First-principles data

## K4AgAuP2 (space group Cm)
r²SCANh results
remark: doubtful: it includes the strain energy of another functional's geometry
energy relative to the C2/m ordering with 100% unlike pairs: -2.769 meV atom⁻¹